At the DFT-r2SCAN level, hexagonal AgCuLaZn₃ (space group P6̄m2) shows a phonon-limited basal-plane resistivity at 300 K of 23.68 μΩ·cm, a ρ_ph(300 K) along c of 19.05 μΩ·cm, an electron-phonon coupling constant λ of 0.496 and an electronic mean free path ℓ at 300 K of 6.241 nm.
At the DFT-PBEsol level, rhombohedral CHfSeZr (space group R3m) (lattice fixed to that of HfZrCS) (remark: doubtful) shows a phonon-limited basal-plane resistivity at 300 K of 20.65 μΩ·cm, a ρ_ph(300 K) along c of 41.93 μΩ·cm, an electron-phonon coupling constant λ of 0.069 and an electronic mean free path ℓ at 300 K of 37.52 nm.
At the DFT-r2SCAN level, hexagonal BaCuNiSi (space group P6̄m2) shows a phonon-limited basal-plane resistivity at 300 K of 14.10 μΩ·cm, a ρ_ph(300 K) along c of 219.8 μΩ·cm, an electron-phonon coupling constant λ of 0.378 and an electronic mean free path ℓ at 300 K of 6.891 nm.
According to DFT-r2SCAN, rhombohedral C₂W₃ (space group R3̄c) (remark: doubtful) has a phonon-limited basal-plane resistivity at 300 K of 81.52 μΩ·cm, a ρ_ph(300 K) along c of 92.89 μΩ·cm, an electron-phonon coupling constant λ of 1.977 and an electronic mean free path ℓ at 300 K of 1.188 nm.
According to DFT-r2SCAN, tetragonal AsCu₂SiSr (space group I4mm) has a phonon-limited basal-plane resistivity at 300 K of 16.40 μΩ·cm, a ρ_ph(300 K) along c of 20.21 μΩ·cm, an electron-phonon coupling constant λ of 0.284 and an electronic mean free path ℓ at 300 K of 11.60 nm.
At the DFT-r2SCAN level, V2W3C2N3 (space group P-6m2) shows a phonon-limited basal-plane resistivity at 300 K of 51.69 μΩ·cm, an electron-phonon coupling constant λ of 0.445 and an electronic mean free path ℓ at 300 K of 6.206 nm.
According to DFT-r2SCAN, hexagonal CoMoSi (space group P6̄2m) (lattice fixed to that of TiCoSi) (remark: doubtful) has a phonon-limited basal-plane resistivity at 300 K of 127.0 μΩ·cm, a ρ_ph(300 K) along c of 139.4 μΩ·cm, an electron-phonon coupling constant λ of 0.311 and an electronic mean free path ℓ at 300 K of 2.037 nm.
According to DFT-r2SCAN, tetragonal IrPtZnZr (space group I4̄m2) has a phonon-limited basal-plane resistivity at 300 K of 22.84 μΩ·cm, a ρ_ph(300 K) along c of 4.065 μΩ·cm, an electron-phonon coupling constant λ of 0.224 and an electronic mean free path ℓ at 300 K of 15.49 nm.